Computed values

Compound & System & Theory & Remark & O 1s XPS shift due to initial-state effects, measured from the substrate's own peak [eV] \\
\hline
amorphous SiO$_2$ bearing 4.1 OH groups per square nanometer & surface O atom (bonded to Si, and to O of the adsorbate; accepting an H bond from O; 2.0 Å below the adsorbate-free surface's top heavy atom) beside adsorbed atomic O, 0.69 nm⁻² coverage & r²SCAN ΔSCF on r²SCAN+rVV10 geometries & its lab check passed, but had no case like this; one small patch, and a learned potential made the glass; the surface is metastable, as it has a lower form; a bond of the surface opens & 1.71 \\